Task: estimate the HSE06 on r²SCAN geometries result for the nearest metal to an H on metal at an O vacancy holding one H (charge -1; with two electrons trapped on metals) in amorphous In-Ga-Zn oxide (In:Ga:Zn = 2:1:1) (remark: such values missed their lab check; a learned potential made the glass; most sites may ionize in a larger cell; some sites aren't minima in HSE06; some sites include a lasting rearrangement of the glass; most sites are probably less stable than at charge +1).
Answer: ⁷¹Ga QCC magnitude (C_Q), avg. of 10 sites where the metal is Ga 21.4 MHz, min abs(C_Q) of ⁷¹Ga for 10 sites with Ga as that atom 14.2 MHz, ⁷¹Ga QCC magnitude (C_Q), max. of 10 sites where the metal is Ga 28.9 MHz and 1σ width of the distribution of ⁷¹Ga quadrupolar coupling magnitudes C_Q over 10 sites where that atom is gallium 5.5 MHz

Task: estimate the HSE06 on r²SCAN geometries result for a metal with a share of the trapped electrons at an O vacancy holding one H (charge -1; with two electrons trapped on metals) in amorphous oxide of Ga and Zn in the atomic ratio 1:2 (remark: such values missed their lab check; a learned potential made the glass; some sites may ionize in a larger cell; some sites include a lasting rearrangement of the glass; most sites are probably less stable than at charge +1).
Answer: ⁷¹Ga QCC magnitude (C_Q), avg. of 18 sites where the metal is Ga 27.1 MHz, min abs(C_Q) of ⁷¹Ga for 18 sites with Ga as that atom 14.7 MHz, ⁷¹Ga QCC magnitude (C_Q), max. of 18 sites where the metal is Ga 48.8 MHz and 1σ width of the distribution of ⁷¹Ga quadrupolar coupling magnitudes C_Q over 18 sites where that atom is gallium 7.9 MHz